Substitutional samarium on the copper site in 2H-cuprous aluminate was studied in r2SCAN with HSE06 band edges, where its non-4f unpaired-electron count for net charge +2 equals 0.00, its non-4f unpaired-electron count for net charge +1 equals 1 and its non-4f unpaired-electron count for net charge 0 equals 2.
Within r²SCAN, a random alloy of PdTe0.25Bi0.75 (space group P63/mmc) is found to have a mean atomic volume of 22.4 Å^3/atom.